Computed values

PBEsol predicts that Ti6Ir5 [Cmmm] has an E_form of -0.74 eV per atom.